Compound  Symmetry  Case  Theory  Result
InAsS4  -  sheet, +4% biaxial strain in its plane  revPBE  energy relative to the unstrained structure 26.59 meV per atom; avg. in-plane σ<sub>2D</sub> (tension > 0) 2.473 N/m
Li2GeMoO6  R-3  +4.5% shear strain between [11-20] and [1-100]  PBEsol  energy relative to the unstrained structure 7.288 meV per atom; shear stress 5.450 GPa